zinc-blende GaAs, defect pair of an As vacancy and Be at the Ga position (V_As–Be_Ga), charge +2, C3v symmetry, local vibrational mode: the 2nd highest of 2 / r2SCAN meta-GGA / mode kinetic energy fraction on the defect Be: 0.89 / fraction of the mode's kinetic energy on an As atom 2.21 Å from the defect's Be (largest fraction among 3 such atoms): 0.02 / fraction of the mode's kinetic energy on an As atom 2.21 Å from the defect's Be (2nd largest fraction among 3 such atoms): 0.02 / fraction of the mode's kinetic energy on an As atom 2.21 Å from the defect's Be (3rd largest fraction among 3 such atoms): 0.02 / angular deviation from ⟨111⟩ of the motion of the beryllium atom in the defect: 0 deg
wurtzite ZnO (space group P63mc), Cu on Zn's site next to Si on Zn's site, charge +1, C1 symmetry, local vibrational mode: the highest of 6, mainly a stretch of O-Si / r2SCAN meta-GGA / mode kinetic energy fraction on O at 1.63 Å from the defect's Si: 0.55 / mode kinetic energy fraction on the defect Si: 0.42 / tilt of the defect Si atom's oscillation direction away from the c-axis: 69 deg
bromellite (BeO), defect pair of H in an interstitial position and H in an interstitial position (H_i–H_i), charge 0, C3v symmetry, local vibrational mode: the 3rd highest of 3, mainly a rattling of the whole H2 molecule / r2SCAN meta-GGA / proportion of the vibrational mode's kinetic energy carried by one atom of the defect's hydrogen pair: 0.43 / mode kinetic energy fraction on the second of the defect's two H atoms: 0.41 / angle of the mode eigenvector to the crystallographic c axis at one of the defect's two hydrogen atoms: 0 deg
rock-salt MgO, defect pair of H in an interstitial position and N at the O position (H_i–N_O), charge +1, Cs but nearly C3v symmetry, local vibrational mode: the 3rd highest of 3, a bend or wag of H across its bond to N / r2SCAN meta-GGA / mode kinetic energy fraction on the defect H: 0.93 / mode KE fraction on one Mg at 1.92 Å from defect H (higher of 2 values): 0.03 / fraction of the mode's kinetic energy on a Mg atom 1.92 Å from the defect's H atom (smaller fraction of 2 such atoms): 0.03 / angular deviation from ⟨110⟩ of the motion of the hydrogen atom in the defect: 0 deg